DFT results

The (010) surface plane of Zr₂ZnAl in Amm2, No. 38 (10.1 Å film) was studied in HSE12s, where its N(E) within ~0.2 eV of E_F equals 0.851 states/eV per atom.
The (110) surface plane of Ti₂W in I4/mmm, No. 139 (11.3 Å film) was studied in optB88-vdW, where its N(E) within ~0.2 eV of E_F equals 1.700 states/eV per atom.
Within DFT-r2SCAN, the (001) surface plane of Y₃PSb₂ in I4/mmm, No. 139 (8.9 Å film) is found to have a N(E) within ~0.2 eV of E_F of 0.115 states/eV per atom.
Within DFT-r2SCAN, the (100) surface of Ba6Mg5Ag in Cmmm (9.0 Å film) is found to have a N(E) within ~0.2 eV of E_F of 1.086 states/eV per atom.
Within DFT-HSE06, ZrTaC in C2/m, No. 12 is found to have a N(E) within ~0.2 eV of E_F of 0.432 states/eV per atom.
A (110)-cut slab of ordered SrMg₀.₅Zn₀.₅ (about 8 Å thick, with In for the outermost Mg) was studied in DFT-HSE06 (remark: doubtful), where its N(E) within ~0.2 eV of E_F equals 0.739 states/eV per atom.
Within HSE12, the (10-10) surface of Ca3Pd2Ga3Ge in P-62m (6.3 Å film) is found to have a N(E) within ~0.2 eV of E_F of 0.293 states/eV per atom.
The (11-20) surface of CaScCu2Ga2 in P-3m1 (8.6 Å film) was studied in TASK, where its N(E) within ~0.2 eV of E_F equals 0.559 states/eV per atom.
V₂Au₃ in P4/nmm, No. 129 was studied in DFT-r2SCAN (remark: doubtful: the cells may be in different spin or electronic states, so their differences needn't come from the stated change), where its N(E) within ~0.2 eV of E_F equals 0.733 states/eV per atom and its spin polarization ratio near the Fermi energy equals 45.32 %.
The (110) surface of SrCa2Zn3 in P4/mmm (7.8 Å film) was studied in vdW-DF3-opt2, where its N(E) within ~0.2 eV of E_F equals 0.899 states/eV per atom.
Within vdW-DF-cx, the (010) surface plane of MoRuAl₄ in Cmmm, No. 65 (8.5 Å film) is found to have a N(E) within ~0.2 eV of E_F of 0.275 states/eV per atom.
Within DFT-PBEsol, the (100) surface plane of Ti₂TaW₂Mo₄ in C2/m, No. 12 (12.7 Å film) is found to have a N(E) within ~0.2 eV of E_F of 0.892 states/eV per atom.
The (112̄0) surface plane of HfV₃In₂C₂ in P3m1, No. 156 (6.1 Å film) was studied in DFT-r2SCAN, where its N(E) within ~0.2 eV of E_F equals 0.610 states/eV per atom.
Within DFT-HSE06, CaY₄Rh₅ in P4/mmm, No. 123 is found to have a N(E) within ~0.2 eV of E_F of 0.325 states/eV per atom.
Pt₄Cu in I4/m, No. 87 was studied in DFT-PBEsol, where its N(E) within ~0.2 eV of E_F equals 1.264 states/eV per atom.
Within DFT-PBEsol, the (010) surface plane of Au₂Zn₂Al in Cmc2₁, No. 36 (13.7 Å film) is found to have a N(E) within ~0.2 eV of E_F of 0.367 states/eV per atom.